Simulation summary

monoclinic RbCrP2O7 (No. 14)
functional: r²SCAN+U shifted to the HSE06 gap
refractive index at 589 nm (at 35° from c): 1.66
refractive index at 589 nm (at 51° from a): 1.67
refractive index at 589 nm (along b): 1.68

orthorhombic Rh3Zn (No. 65)
functional: r2SCAN meta-GGA
width of hyperbolic range: 0.00 eV
mean interband ε2 from 800 to 2500 nm: 70

Tl2In2SnCl6 (C2/m)
functional: r²SCAN+rVV10
field gradient Vzz (Sn): 1.31 ×10²¹ V/m²
field gradient's asymmetry (Sn): 0.38

monoclinic Sc3ZnO (No. 12)
functional: r2SCAN meta-GGA
theoretical band gap: 0.00 eV

hexagonal Zr4AuSnC2 (No. 187)
functional: r2SCAN meta-GGA
mean interband ε2 from 800 to 2500 nm: 31

KGaH2 (Cmcm)
functional: r²SCAN+SOC
valence spin splitting: 0.00 meV
valence spin splitting coefficient α: 0.00 eV Å
conduction spin splitting: 0.00 meV
conduction spin splitting coefficient α: 0.00 eV Å

TiVMn2As4 (P2/m)
functional: r2SCAN meta-GGA
mean Bader basin volume (Ti): 10.4 Å³
mean Bader basin volume (V): 10.9 Å³
mean Bader basin volume (Mn): 11.6 Å³
mean Bader basin volume (As): 23.5 Å³

triclinic MnSn3 (No. 2)
functional: r2SCAN meta-GGA
states at Fermi level with spin-orbit coupling: 0.48 per eV per atom

hexagonal Cu5As (No. 189)
functional: r2SCAN meta-GGA
colour CIELAB (L*): 83
colour CIELAB (a*): 3
colour CIELAB (b*): 0.00
colour CIELAB (C*): 3

HfCu6Si2 (P4/mmm)
functional: r2SCAN meta-GGA
mean Bader basin volume (Hf): 13.9 Å³
mean Bader basin volume (Cu): 12.0 Å³
mean Bader basin volume (Si): 15.1 Å³

hexagonal La3Rh2PtIn3 (No. 189)
functional: r2SCAN meta-GGA
formation energy: -0.90 eV per atom

orthorhombic Ta3MoSe2S6 (No. 44)
functional: HSE06 hybrid DFT
theoretical band gap: 0.05 eV